rev-vdW-DF2 predicts that dissociation of cyclo[C(CH2CH3)(SiH2)CHCHCHCH]* into cyclo[C(CH2CH3)(SiH)CHCHCHCH]* and H* on the Ru/Si-terminated (110) slab of CsCl-type RuSi (remark: not checked against measurements) has a ΔE of reaction with adsorbates at infinite separation of 0.18 eV.
optB88-vdW//rev-vdW-DF2 gives the reaction Ru(MeCp)2* → Ru(cyclo[C(CH2)CHCHCHCH])(MeCp)* + H* on Ru(0001) (remark: this method puts whole depositions too far uphill) a ΔE of reaction with adsorbates at infinite separation of -1.80 eV.
r2SCAN+rVV10//rev-vdW-DF2 gives Ir(PF3)3(a) → Ir(PF3)2(a) + PF3(a), IrAl(110), Al/Ir termination (remark: this method puts whole depositions too far uphill) a ΔE of reaction with adsorbates at infinite separation of -1.08 eV.
RPBE//rev-vdW-DF2 predicts that CH3C(O)CHC(O)CH3(a) + O(a) → CH3C(O)CHC(CH2)O(a) + OH(a) on the Mo(111) slab (acac: acetylacetonate) (remark: not checked against measurements) has a ΔE of reaction with adsorbates at infinite separation of 0.14 eV.
RPBE//r2SCAN+rVV10 predicts that the reaction SnCl4(g) + H* → SnCl3* + HCl(g) (exchange with a surface group; the two bonds swap partners) at a surface Si atom on H-terminated Si(111) (computational cell spanning 1.15 nm^2) (remark: not checked against measurements; other bonds change too) has an overall reaction energy ΔE (isolated reactants → isolated products) of 0.26 eV, a reaction energy from isolated reactants to adsorbed products (before desorption) of 0.29 eV and a desorption energy of the gaseous byproduct of -0.04 eV.
optB88-vdW//rev-vdW-DF2 predicts that the reaction SiOC(CH3)(CHC(CH3)(O))* → acac* + Si* on Ni/Si-terminated NiSi(010) (axes b < a < c) (acac: acetylacetonate) (remark: not checked against measurements) has a ΔE of reaction with adsorbates at infinite separation of -0.40 eV.
rev-vdW-DF2//r2SCAN+rVV10 predicts that the reaction N-H* + SiH3(NiPr2) → N-SiH2(NiPr2)* + H2 (SiH3(NiPr2) = (diisopropylamino)silane) on a-Si3N4 with an areal density of 4.3 per nm² for NH2 and 4.3 per nm² for NH (1.16 nm² periodic slab model) (remark: not checked against measurements; its edge-sharing tetrahedra may be unusually reactive; one patch of a glass that a learned potential made; the slab has a lower form) has a ΔE_rxn (separated reactants → adsorbed products) of -0.83 eV, an overall reaction energy, separated reactants to separated products of -0.80 eV, a reaction energy from the separated reactants to the separated products, with the surface annealed of -1.03 eV and a desorption energy E_des of the gas-phase product of 0.03 eV.
optB88-vdW//rev-vdW-DF2 gives the step in which adsorbed Al(CH3)2Cl and adsorbed ScI3 react to give adsorbed Al(CH3)2ClI and adsorbed ScI2 on Al/Sc-terminated Al3Sc(111) (remark: this method puts whole depositions too far uphill) a ΔE of reaction with adsorbates at infinite separation of 1.03 eV.
r2SCAN+rVV10 gives the reaction CH3O3S* → CH3O2S* + O* at a full inhibitor layer of methanesulfonic acid (bound by MeSO3H → CH3SO3* + ½ H2; 6.1 per nm²) on clean (110) facet of W (1.48 nm² periodic slab model) (remark: this method missed its lab check on layers' densities and losses; the products may lie far above their lowest places) a ΔE_rxn to the adsorbed products of -0.95 eV.
rev-vdW-DF2 on r2SCAN+rVV10 geometries predicts that the reaction Si-O + HCl → Si-Cl + H-O of one molecule with one Si-O bond in low-k organosilicate glass (SiCOH) with a 1:1 CH3:Si ratio (Si22C22O33H66 supercell) (mean from a sample of 3 typical bonds) (remark: the same calculation in r2SCAN+rVV10 missed its lab check on reaction energies; the glass is a bond-switching model) has a net reaction energy E_rxn (reference: molecule in vacuum and empty glass matrix, negative values favorable) of 0.28 eV.
rev-vdW-DF2//r2SCAN+rVV10 gives the reaction Mo(C6H6)2 → C12H11Mo* + H* (by C-H scission) on clean (0001) facet of Co (0.84 nm² periodic slab model) (remark: not checked against measurements; a structure isn't fully relaxed) an energy of the adsorbed products relative to the separated reactants, with surface annealing of -1.76 eV.
RPBE//rev-vdW-DF2 gives the reaction AlH(N(CH3)2)2* → AlH(N(CH3)2)* + N(CH3)2* on Al-terminated Al3Ti(110) (remark: this method puts whole depositions too far uphill) a ΔE of reaction with adsorbates at infinite separation of 0.18 eV.
rev-vdW-DF2 gives the H-transfer step from adsorbed CHCCHO to the Cu(111) surface, CHCCHO* → CHCCO* + H* (remark: not checked against measurements) a ΔE of reaction with adsorbates at infinite separation of 0.37 eV.
r2SCAN+rVV10//rev-vdW-DF2 predicts that the reaction MoO* → Mo* + O* on Si-terminated tetragonal MoSi2(112) (remark: this method puts whole depositions too far uphill) has a ΔE of reaction with adsorbates at infinite separation of 0.48 eV.
r2SCAN+rVV10 predicts that the reaction O-H* + MoF6 → O-MoF5* + HF at a full inhibitor layer of butylphosphonic acid (bound by BuPO3H2 + OH* → PC4H10O3* + H2O; 3.4 per nm²), less one molecule per cell, on amorphous SiO2 with 4.1 OH per nm² (1.45 nm² cell) (remark: not checked against measurements; one patch of a glass that a learned potential made; the separated products may be too high; the slab has a lower form) has an overall reaction energy, separated reactants to separated products of 0.09 eV.
r2SCAN+rVV10//rev-vdW-DF2 gives the reaction Mo(NH3)(CO)* → Mo(NH2)(CO)* + H* on Mo/N-terminated β-Mo2N(001) (remark: this method puts whole depositions too far uphill) a ΔE of reaction with adsorbates at infinite separation of -0.82 eV.